* Ru3Co2Cu (Pm): DFT-PBE net magnetic moment 0.48 μB/atom
* CdZnO2 (R3m): DFT-PBE formation energy -1.17 eV/atom